Task: estimate the r2SCAN+D3(BJ)-ATM result for WNa3O3F3 in R3, no. 146.
Answer: total (electronic + ionic) dielectric constant 5.8

Q: What does r2SCAN meta-GGA give for HfPbO4 in Pmmm?
A: The formation energy from the elements is -2.35 eV per atom.

Task: estimate the DFT (PBEsol) result for Al5Rh2Ru3 in P2/m, no. 10.
Answer: bulk modulus 217 GPa

Q: What does r2SCAN meta-GGA give for InLaO in P4/nmm, no. 129 (remark: doubtful)?
A: The mean density of states in a window of roughly ±0.2 eV centred on EF is 0.434 states/eV per atom.